Computed values

Q: What does DD-PBE0 give for nitrogen replacing O at the (100) twin boundary in monoclinic HfO<sub>2</sub> (charge -1, one solute atom per 1.10 nm²) (remark: not checked against measurements; no finite-size charge correction)?
A: The segregation energy from a substitutional site in bulk HfO2 (negative if bound) (most stable site) is -0.05 eV.